DFT results

We ran PBEsol on Sb₃Se₂ (P4̄2₁m) (lattice parameters set to Au₃Se₂ values) and found that its mean nearest-neighbour distance is 2.492 Å and its mean distance between the Sb site and its first-shell neighbors is 2.791 Å.
We ran HSE06@PBE on KLiBi₂O₆ (R3) and found that its calculated minimum vertical band gap is 0.970 eV.
When ordered Cd₀.₇₅Zn₀.₂₅S (P4̄3m) (under an applied pressure of 1.5 GPa) is calculated with LDA (remark: doubtful), the direction-averaged optical dielectric constant is 6.489.
When Ga₅AlAs₅P (P3m1) is calculated with MACE-MPA-0 (machine-learned potential), the average volume per atom is 23.2 Å^3/atom.
When InAl₂N₃ (Cc) ((010) biaxial strain, ε = -1.5%) is calculated with PET-MAD-S 1.6 (machine-learned potential), the strain energy Es is 5.927 meV per atom and the mean in-plane stress (negative in compression) is -5.349 GPa.
When ordered Cd₀.₇₅Zn₀.₂₅Se (P4̄3m) is calculated with CHGNet 0.3.0 (machine-learned potential), the shear modulus (VRH average) is 5.08 GPa, the VRH Young's modulus is 14.72 GPa, the elastic stiffness constant C11 is 54.14 GPa, the elastic stiffness constant C12 is 44.10 GPa, the elastic stiffness constant C44 is 5.13 GPa and the Hill-averaged Poisson ratio is 0.448.
We ran PBE on LaHg₂ (P6/mmm) ((0001) biaxial strain, ε = -3%) and found that its out-of-plane strain normal to (0001) is 4.098 %.
We ran LDA on W₂Pt (Fm3̄m) and found that its heat of formation is 0.91 eV atom⁻¹.
We ran PBEsol on ordered Sn₀.₅Si₀.₅O₂ (Cmmm) (remark: doubtful; without LO-TO splitting) and found that its top zone-centre optical mode is 827 cm⁻¹.
When Mo₆Cu₇ (R3̄m) ((0001) biaxial strain, ε = +1%) is calculated with LDA, the average volume per atom is 12.8 Å^3/atom.
We ran PBEsol on SrCaSn₂O₆ (P4/mmm) and found that its heat of formation is -2.25 eV atom⁻¹.
When MnFePd (Cm) is calculated with vdW-DF, the average DOS within approximately ±0.4 eV of the Fermi level is 1.212 states/eV per atom and the highest spin magnetic moment among all atomic sites is 2.875 μB.